First-principles data

tetragonal MgTiZn₂ in P4/mmm by r2SCAN meta-GGA => number of electrons in occupied 3d states per Ti atom 3.3, occupied Ti 3d band centre relative to E_F -1.59 eV, number of electrons in occupied 3d states per Zn atom 10, occupied Zn 3d band centre relative to E_F -7.55 eV
tetragonal CuZn₃Al₁₂ in P4/mmm by r2SCAN meta-GGA => number of electrons in occupied 3d states per Cu atom 9.7, occupied Cu 3d band centre relative to E_F -3.83 eV, number of electrons in occupied 3d states per Zn atom 9.9, occupied Zn 3d band centre relative to E_F -7.96 eV, number of electrons in occupied 3p states per Al atom 2.3, occupied Al 3p band centre relative to E_F -4.58 eV
orthorhombic KBaPSe₄ in Pnma by r²SCAN+rVV10 => number of electrons in occupied 3p states per K atom 6.0, occupied K 3p band center relative to the valence band maximum -13.74 eV, number of electrons in occupied 5p states per Ba atom 6.0, occupied Ba 5p band center relative to the valence band maximum -12.49 eV, number of electrons in occupied 3p states per P atom 3.0, number of electrons in occupied 4p states per Se atom 4.8
hexagonal SrLaPd₂P₂ in P6₃/mmc by r2SCAN meta-GGA => number of electrons in occupied 5d states per La atom 2.0, number of electrons in occupied 4f states per La atom 0.2, occupied La 4f band centre relative to E_F -1.86 eV, number of electrons in occupied 4d states per Pd atom 9.3, occupied Pd 4d band centre relative to E_F -3.26 eV, number of electrons in occupied 3p states per P atom 4.1
Zn12InAl6 in R-3m by r2SCAN meta-GGA => number of electrons in occupied 3p states per Al atom 3.0, occupied Al 3p band centre relative to E_F -3.82 eV
rhombohedral Ni₃Bi₂Se₂ in R-3m by r2SCAN meta-GGA => number of electrons in occupied 3d states per Ni atom 8.9, occupied Ni 3d band centre relative to E_F -2.06 eV, number of electrons in occupied 6s states per Bi atom 1.9, occupied Bi 6s band centre relative to E_F -11.49 eV, number of electrons in occupied 6p states per Bi atom 3.1, occupied Bi 6p band centre relative to E_F -3.86 eV
monoclinic Ba₂Hf₃O₈ in C2/m by r2SCAN meta-GGA => number of electrons in occupied 5p states per Ba atom 5.9, occupied Ba 5p band center relative to the valence band maximum -10.08 eV, number of electrons in occupied 5d states per Hf atom 1.7, occupied Hf 5d band center relative to the valence band maximum -2.63 eV, number of electrons in occupied 2p states per O atom 5.1, occupied O 2p band center relative to the valence band maximum -1.67 eV
tetragonal Y₃Rh₅B₂ in P4/mbm by r2SCAN meta-GGA => number of electrons in occupied 4d states per Y atom 2.0, occupied Y 4d band centre relative to E_F -2.57 eV, number of electrons in occupied 4d states per Rh atom 8.3, occupied Rh 4d band centre relative to E_F -2.81 eV, number of electrons in occupied 2p states per B atom 2.4, occupied B 2p band centre relative to E_F -4.06 eV